Simulation summary

| crystal | symmetry | system | functional | remark | result |
|---|---|---|---|---|---|
| HfZrTiRuN₄ | P2/m | biaxial ε_∥ = +1.5%, (001) plane | PBEsol | - | near-Fermi-level density of states (DOS, window half-width ≈ 0.2 eV) 0.709 states/eV per atom; strain energy per atom 5.497 meV atom⁻¹; average in-plane stress (σ_xx + σ_yy)/2 (tensile > 0) 5.784 GPa |
| CrVTiN₃ | P3m1 | - | PBEsol+SOC | not the ground state | near-Fermi-level density of states (DOS, window half-width ≈ 0.2 eV) 0.571 states/eV per atom; largest local spin magnetic moment μ_spin 2.168 Bohr magnetons; largest absolute orbital contribution to an atom's magnetic moment 0.023 Bohr magnetons |
| inverse Heusler Mn₂FeGa | F-43m | - | PBEsol+SOC | doubtful | near-Fermi-level density of states (DOS, window half-width ≈ 0.2 eV) 0.970 states/eV per atom; largest local spin magnetic moment μ_spin 2.554 Bohr magnetons; largest absolute orbital contribution to an atom's magnetic moment 0.030 Bohr magnetons |
| RhRu₇ | Fm-3m | - | BEEF-vdW | - | near-Fermi-level density of states (DOS, window half-width ≈ 0.2 eV) 1.101 states/eV per atom |
| VCu | P4/mmm | on the lattice of VPt | r²SCAN | - | near-Fermi-level density of states (DOS, window half-width ≈ 0.2 eV) 1.237 states/eV per atom; average Fermi velocity 3.324 10⁵ m/s |
| TaW₄Mo₅ | P4/mmm | - | HSE06 | doubtful: the k-mesh, or the interpolation on it, may be too coarse | near-Fermi-level density of states (DOS, window half-width ≈ 0.2 eV) 0.432 states/eV per atom |
| Pd2NiIn | P4/mmm | on the lattice of Pd2AuIn | r²SCAN | - | near-Fermi-level density of states (DOS, window half-width ≈ 0.2 eV) 0.775 states/eV per atom; average Fermi velocity 2.959 10⁵ m/s; near-E_F spin polarization -72.41 %; elastic stiffness constant C33 128.1 GPa; elastic stiffness constant C44 40.73 GPa; largest local spin magnetic moment μ_spin 0.740 Bohr magnetons |
| Ag₉Zn | Pmmm | - | PBEsol | doubtful: the k-mesh, or the interpolation on it, may be too coarse | near-Fermi-level density of states (DOS, window half-width ≈ 0.2 eV) 0.279 states/eV per atom |
| Sc4AsS4 | C2/m | - | r²SCAN | - | near-Fermi-level density of states (DOS, window half-width ≈ 0.2 eV) 0.260 states/eV per atom; G_VRH 51.44 GPa; VRH-averaged elastic modulus E 125.3 GPa; polycrystalline Poisson's ratio ν (Hill average) 0.217; longitudinal sound speed in the polycrystalline material 6.418 km s⁻¹; polycrystalline transverse sound velocity 3.856 km s⁻¹ |
| Mg7Pb | P-6m2 | - | HSE06 | - | near-Fermi-level density of states (DOS, window half-width ≈ 0.2 eV) 0.296 states/eV per atom |
| PdNi₂In | P4/mmm | - | PBEsol+SOC | - | near-Fermi-level density of states (DOS, window half-width ≈ 0.2 eV) 1.023 states/eV per atom; largest local spin magnetic moment μ_spin 0.271 Bohr magnetons; largest absolute orbital contribution to an atom's magnetic moment 0.026 Bohr magnetons |
| Lu₃NiGa₂Al₃ | P-62m | same cell size and shape as Sc₃NiGa₂Al₃ | vdW-DF-cx | - | near-Fermi-level density of states (DOS, window half-width ≈ 0.2 eV) 0.259 states/eV per atom |